Calculated properties

Calculations on RuGe₂ [I4/mcm] with DFT-PBEsol yield an elastic Debye temperature of 406.1 K.

Calculations on CdAlPTe [R3m] with DFT-PBEsol yield an elastic Debye temperature of 258.7 K.

With MACE-MPA-0 (machine-learned potential), we obtain for D022-Mn₃Ga [I4/mmm] (remark: not the ground state; doubtful: it relaxed to a cell whose proportions differ from the given one's by over 8%) an elastic Debye temperature of 383.7 K.

Calculations on MnPb2 [I4/mcm] with DFT-r2SCAN (remark: not the ground state; doubtful) yield an elastic Debye temperature of 158.3 K.

With DFT-PBEsol, we obtain for Ag7Mg [Fmmm] an elastic Debye temperature of 243.5 K.

Calculations on HfRuGe [P6̄m2] (constrained to the NbRuGe lattice) with DFT-r2SCAN yield an elastic Debye temperature of 313.9 K.

Calculations on KCoO₂ [P6₃/mmc] with DFT-PBEsol yield an elastic Debye temperature of 614.1 K.

With r²SCAN+D3(BJ), we obtain for 1T-palladium diselenide an elastic Debye temperature of 222.3 K.

Calculations on ZnSiSbP [I2₁2₁2₁] (constrained to the ZnSiSbAs lattice) with DFT-PBEsol yield an elastic Debye temperature of 336.8 K.

With DFT-PBEsol, we obtain for AgRuNi₂C [P4/mmm] (constrained to the MgRuNi₂C lattice) an elastic Debye temperature of 467.3 K.

With DFT-r2SCAN, we obtain for Zr₂MgN [Cmcm] an elastic Debye temperature of 471.0 K.

With PET-OMat-S (machine-learned potential), we obtain for B₃P₂As [Pmm2] an elastic Debye temperature of 849.7 K.